First-principles data

1. rock-salt EuS [Fm-3m]: LAK average DOS within approximately ±0.4 eV of the Fermi level 0.557 states/eV per atom, spin polarization near EF 84.55 %, largest local spin magnetic moment μ_spin 6.465 μB
2. Mg3Sc [Pm-3m], Cd atom occupying a Mg lattice site (Cd_Mg), 1 of 24 replaced: DFT (PBEsol) average DOS within approximately ±0.4 eV of the Fermi level 0.863 states/eV per atom
3. TaGeSi [P3212], Sn substituting for Ta, 1 in 9: DFT (PBE) average DOS within approximately ±0.4 eV of the Fermi level 0.355 states/eV per atom
4. MnTe2 [Pa-3], Bi atom occupying a Te lattice site (Bi_Te), 6.25% Bi-doped: revPBE average DOS within approximately ±0.4 eV of the Fermi level 0.658 states/eV per atom, spin polarization near EF -12.57 %, net spin magnetization integrated over the cell 26.51 μB, largest local spin magnetic moment μ_spin 3.557 μB
5. C54-TiSi2, neutral antisite Ti on the Si sublattice (Ti_Si), calculated in a cell of 36 atoms: DFT (r2SCAN) average DOS within approximately ±0.4 eV of the Fermi level 0.400 states/eV per atom
6. Ti2TaNi6Pt3 [Pmm2]: DFT-LDA average DOS within approximately ±0.4 eV of the Fermi level 0.577 states/eV per atom
7. WTiRu2O8 [Cmm2], F atom occupying an O lattice site (F_O) (site 1 of 4), 12.5% F-doped: AM05 (remark: doubtful: the average over energy may be far from the value at the Fermi level itself, and can even change the other way) average DOS within approximately ±0.4 eV of the Fermi level 0.325 states/eV per atom
8. KAu5 [P6/mmm], Sr substituting for K, 1 in 6: DFT (PBE) average DOS within approximately ±0.4 eV of the Fermi level 0.249 states/eV per atom
9. SiGe5C2 [P-42m], P atom occupying a Ge lattice site (P_Ge) (next to 4 Ge), 1 of 20 replaced: GFN1-xTB (tight binding) average DOS within approximately ±0.4 eV of the Fermi level 0.102 states/eV per atom
10. ScMn2 Laves phase: RPBE average DOS within approximately ±0.4 eV of the Fermi level 1.125 states/eV per atom
11. ZrSeTe [P-3m1], Cl atom occupying a Se lattice site (Cl_Se), 1 of 8 replaced: DFT-LDA average DOS within approximately ±0.4 eV of the Fermi level 0.309 states/eV per atom
12. HfW2TiO8 [Cmmm], N substituting for O (next to 1 Hf and 2 W), 1 in 16: RPBE (remark: doubtful: the average over energy may be far from the value at the Fermi level itself, and can even change the other way) average DOS within approximately ±0.4 eV of the Fermi level 0.384 states/eV per atom
13. InAlPSb [R3m]: rSCAN average DOS within approximately ±0.4 eV of the Fermi level 0.387 states/eV per atom
14. Sr4Al3InSn4 [P3m1]: DFT (PBEsol) average DOS within approximately ±0.4 eV of the Fermi level 0.215 states/eV per atom, formation energy referenced to the P63/mmc phases of SrInSn and SrAlSn 5.68 meV atom⁻¹
15. WC-type TaAs, neutral interstitial N (N_i), calculated in a cell of 36 atoms: rev-vdW-DF2 average DOS within approximately ±0.4 eV of the Fermi level 0.212 states/eV per atom
16. CuPt-type Ga2AsSb, Ge atom occupying an As lattice site (Ge_As), 1 of 7 replaced: r²SCAN+SOC average DOS within approximately ±0.4 eV of the Fermi level 0.120 states/eV per atom
17. CrH2 [Fm-3m], Hf atom occupying a Cr lattice site (Hf_Cr), 1 of 8 replaced: DFT (PBE) (remark: not the ground state) average DOS within approximately ±0.4 eV of the Fermi level 0.547 states/eV per atom, spin polarization near EF 12.32 %, largest local spin magnetic moment μ_spin 1.472 μB
18. L12 AgAu3 [Pm-3m], Li atom occupying an Ag lattice site (Li_Ag), 1 of 8 replaced: DFT (r2SCAN) average DOS within approximately ±0.4 eV of the Fermi level 0.270 states/eV per atom
19. K [Im-3m], Sr substituting for K, 1 in 32: PBE+D3(BJ) average DOS within approximately ±0.4 eV of the Fermi level 0.807 states/eV per atom
20. Si3C [P-4m2], neutral Si vacancy defect (Vac_Si) (next to 2 C), calculated in a cell of 32 atoms: BLYP average DOS within approximately ±0.4 eV of the Fermi level 0.200 states/eV per atom
21. NbS2, atomically thin sheet: r²SCAN+SOC average DOS within approximately ±0.4 eV of the Fermi level 0.677 states/eV per atom
22. CuO, Bi atom occupying a Cu lattice site (Bi_Cu) in a sheet, 25% Bi-doped: DFT (PBE) average DOS within approximately ±0.4 eV of the Fermi level 0.370 states/eV per atom
23. InGaBi2 [P-4m2]: DFT (PBEsol) average DOS within approximately ±0.4 eV of the Fermi level 0.344 states/eV per atom
24. MoTaTe4 [P-6m2], neutral Te vacancy defect (Vac_Te) (next to 3 Mo), calculated in a cell of 24 atoms: DFT (PBEsol) (remark: doubtful: the cells may differ in a second way, such as a distortion that only some of them made, so their differences needn't come from the stated change) average DOS within approximately ±0.4 eV of the Fermi level 0.570 states/eV per atom